{"formula": "a-SiO2 with 4.1 surface OH sites per nm²", "case": "band of the rock of CH3 bonded to C (2 modes per cell) at the reacting site after the step O-H* + SiMe3(NEt2) → O-SiMe2(NEt2)* + CH4, computational cell 1.5 nm² in area", "xc": "rev-vdW-DF2", "remark": "such values missed their lab check in r2SCAN+rVV10; one small patch, and a learned potential made the glass; the product may have lower forms", "intensity-weighted band centre (harmonic) [cm-1]": 1074}
{"formula": "chlorinated m-HfO2(-111) with 2.3 terminal Cl and 6.9 bridging Cl per nm²", "case": "one impact of a neutral 15 eV Ar atom, incident along the normal, aimed at a point 0.1 Å from the highest Hf atom, on a line that passes 0.10 Å from Hf at the top and 1.27 Å from O 1.5 Å below the top, slab at 0 K, depths below the host's highest atom, negative above it", "xc": "r²SCAN molecular dynamics", "remark": "one trajectory, not a mean", "PE gain (t = 54.8 fs) [eV]": 5.97, "PE gain (t = 68.4 fs) [eV]": 5.31, "PE gain (t = 81.9 fs) [eV]": 5.39, "PE gain (t = 95.1 fs) [eV]": 6.20, "PE gain (t = 108.2 fs) [eV]": 6.53, "PE gain (t = 121.3 fs) [eV]": 6.41}